First-principles data

[DFT-LDA] ScInN2 (#141): calculated smallest direct gap = 1.858 eV
[PBE+U] Li2CrO3 (C2/c), (001) surface, 4.7 Å film: net magnetic moment = 0.33 μB/atom
[PET-OMat-S (machine-learned potential)] NbTe4 (#124): formation energy = -0.33 eV/atom
[HSE06@PBE] Bi2Se3 (Pnma), (100) surface, 5.8 Å film: ionization energy = 5.75 eV